W4ReMo3Sn4 (space group Amm2) was studied in r2SCAN, where its mean bond length at the Re site for 13-fold coordination equals 2.923 Å. The neutral Li vacancy in monoclinic LiCrS<sub>2</sub> (space group C2/m) (cell size N<sub>atoms</sub> = 32) was studied in rMS-RPBEl (remark: doubtful), where its net μ<sub>spin</sub> per cell equals 0.003 μ_B and its max. atomic spin moment m<sub>s</sub> equals 2.790 μ_B. A neutral Si interstitial in Ge4SiC (space group I-4m2) (30-atom cell) was studied in r2SCAN, where its maximum host-atom displacement equals 1.680 Å. A neutral Ru-site vacancy in RuK2F2Cl4 (space group #12) (calculated in a cell of 36 atoms) was studied in PBEsol, where its net μ<sub>spin</sub> per cell equals 6 μ_B and its max. atomic spin moment m<sub>s</sub> equals 1.445 μ_B. Within BEEF-vdW, W at the Ta position in orthorhombic TaV<sub>2</sub>Si<sub>6</sub> (space group C222) (1 out of 4) is found to have an electronic density of states near the Fermi level (within about 0.4 eV) of 0.411 states/eV per atom. Within HSE06, neutral antisite Cu on the Sc sublattice in tetragonal YScCu (space group P4/nmm) (relative to the pure elements, supercell of 24 atoms) (remark: doubtful: it includes the strain energy of another functional's geometry) is found to have a formation enthalpy of 0.7 eV. A neutral Sr-on-Hf antisite in SrHfO3 (space group R-3c) (40-atom cell) was studied in LDA, where its calculated largest energy gap near the Fermi level equals 3.620 eV and its calculated highest occupied to lowest unoccupied eigenvalue gap equals 0.000 eV. In experiments on undoped SrHfO3 (cubic perovskite, Pm-3m), the band gap is 6.1 eV. As substituting for Ge (site 2 of 2) in Si2CGe (space group Cmm2) (12.5% As) was studied in PBEsol, where its electronic density of states near the Fermi level (within about 0.4 eV) equals 0.091 states/eV per atom. The (010) surface plane of monoclinic TaWMo<sub>3</sub> (space group Cm) (t<sub>film</sub> = 8.9 Å) was studied in PBEsol, where its surface formation energy equals 3.2 J/m². Na at the Sr position (next to 12 Al and 4 Sr) in trigonal ordered Sr<sub>0.75</sub>Ca<sub>0.25</sub>Al<sub>2</sub> (space group P3m1) (1 out of 9) was studied in r2SCAN, where its energy of substitution equals 0.8 eV. Within HISS, trigonal SrFeO<sub>6</sub>I (space group P312) (remark: not the ground state; doubtful) is found to have a m<sub>h</sub>* (harmonic average over directions) of 4.388 m_e. Sc at the Hf position in tetragonal HfCoGe<sub>2</sub> (space group P4/nmm) (1 out of 8) was studied in r2SCAN, where its electronic density of states near the Fermi level (within about 0.4 eV) equals 0.467 states/eV per atom. Within HSE06, rhombohedral ordered Cd<sub>0.2</sub>Zn<sub>0.8</sub>Se<sub>0.2</sub>Te<sub>0.8</sub> (space group R3m) is found to have a calculated VBM–CBM gap of 1.3 eV. Within PBEsol, a neutral Pd-on-Sc antisite in ScCr2Pd9 (space group P4/mmm) (48-atom cell, from the pure elements) (remark: not the ground state) is found to have a formation enthalpy of 3.5 eV. The (311) surface of PtAg3 (space group Pm-3m) (7.3 Å film) was studied in PBEsol, where its electronic density of states near the Fermi level (within about 0.2 eV) equals 0.343 states/eV per atom. Within r2SCAN+rVV10, monoclinic HPbOI (space group C2/m) is found to have an average spacing between adjacent layers of 6.766 Å. Within r2SCAN, Ni at the Si position in tetragonal Sc<sub>5</sub>SiS<sub>4</sub> (space group I4/m) (1 out of 4) is found to have an electronic density of states near the Fermi level (within about 0.4 eV) of 0.397 states/eV per atom. monoclinic ordered Cs<sub>0.5</sub>Rb<sub>0.5</sub>HBrCl (space group C2) was studied in PBEsol, where its one-third of the trace of the high-frequency dielectric tensor equals 2.710 and its isotropically averaged refractive index n(λ → ∞) equals 1.646. Within r2SCAN+rVV10, Ag substituting for Si (site 1 of 2) in SiO2 (space group Ibam) (1 in 18) is found to have a calculated largest energy gap near the Fermi level of 4.481 eV and a calculated highest occupied to lowest unoccupied eigenvalue gap of 0.441 eV. In experiments on undoped SiO2 (phase not stated), the band gap is 9.0 eV (300 K). Within rVV10, an atomically thin sheet of monoclinic PdZrWSe<sub>6</sub> (space group Cm) (1-layer-thick film) (remark: doubtful) is found to have an electron work function of 5.5 eV. Within HSEsol, a film, in (100) orientation, of SrScIn (thickness ≈ 7 Å, indices referred to the ordered cell, Mg substituted for the outermost In) is found to have a calculated VBM–CBM gap of 0.0 eV. A neutral Pd vacancy (site 2 of 2) in Ca5Pd2Ge (space group Fmmm) (32-atom cell) was studied in r2SCAN+SOC, where its electronic density of states near the Fermi level (within about 0.4 eV) equals 0.538 states/eV per atom. Within LAK, cubic Al<sub>4</sub>PN<sub>3</sub> (space group Pm-3m) is found to have an electron band mass of 0.28 m_e. The (001) surface plane of monoclinic Au<sub>2</sub>Ga<sub>5</sub> (space group C2/c) (t<sub>film</sub> = 7.4 Å) was studied in PBEsol, where its surface formation energy equals 0.6 J/m².